Simulation summary

Task: estimate the HSE result for Mo₂Ru intermetallic (space group No. 67).
Answer: cell volume per atom 14.8 A^3/atom

Task: estimate the DD-RSH-CAM+SOC result for the cesium ytterbium chloride Cs₂YbCl₄ (space group No. 139).
Answer: theoretical smallest direct gap 6.701 eV

Q: What does LDA give for CsRbHCl (space group No. 160)?
A: The formation energy from the elements is -1.35 eV per atom.

Q: What does SOGGA give for In₃BAs₃Sb (space group No. 6)?
A: The frequency of the lowest Γ-point optical mode (negative values denote imaginary frequencies) is 17.61 1/cm.

Q: What does BLYP give for AgIn₃Ga₂S₄Se₄ (space group No. 81)?
A: The cell volume per atom is 29.1 A^3/atom.

Q: What does HSE give for MgNb2Si2 (space group P4/mbm) (remark: without LO-TO splitting)?
A: The highest optical phonon frequency at Γ is 457 1/cm.

Q: What does LC-ωPBE give for ZnSc2GeN4 (space group Pm)?
A: The theoretical bandgap is 7.46 eV.

Task: estimate the MACE-MPA-0 (machine-learned potential) result for ordered Ta₀.₅Nb₀.₅W₀.₅Mo₀.₅ (space group No. 139) ((001) biaxial strain, ε = -1.5%).
Answer: strain energy E_s 12.66 meV atom⁻¹ and average in-plane normal stress (+ tensile, − compressive) -8.148 GPa

Task: estimate the LDA result for the barium zirconium lead oxide Ba₂ZrPbO₆ (space group No. 225).
Answer: theoretical bandgap 2.60 eV

Q: What does r²SCAN give for LiMoOsAl intermetallic (space group No. 216) (remark: without LO-TO splitting)?
A: The highest optical phonon frequency at Γ is 474 1/cm.

Q: What does GGA-PBEsol give for ordered In₀.₆Ga₀.₂Al₀.₂P (space group No. 160)?
A: The incompressibility is 73 GPa.

Q: What does SOGGA11 give for the calcium ruthenium silicide CaRuSi₂ (space group No. 123)?
A: The formation energy from the elements is -0.28 eV per atom.

Task: estimate the GGA-PBEsol result for AgInGa₄S₄Se₄ (space group No. 111) (+2.25% [110]/[001] shear strain).
Answer: frequency of the lowest Γ-point optical mode (negative values denote imaginary frequencies) 39.91 1/cm

Q: What does PET-OMAD-S (machine-learned potential) give for the barium magnesium sulfide Ba₂MgS₃ (space group No. 71)?
A: The incompressibility is 48 GPa.

Task: estimate the GGA-PBEsol result for SrZnGeS4 (space group I-4).
Answer: conduction-band effective mass 0.57 m_0

Task: estimate the GGA-PBEsol result for Sr₃BeN₂O (space group No. 123).
Answer: incompressibility 82 GPa